Calculated properties

According to DFT-LDA, ScCdInO4 (space group R3m) (at 7.5 GPa) has a m_h* (harmonic average over directions) of 1.905 m_0.